HfTi3Si4 (P21/m), P21/m order with 40% unlike pairs by MACE-MPA-0 (machine-learned potential) → energy relative to the P21/m order with 30% unlike pairs -1.111 meV/atom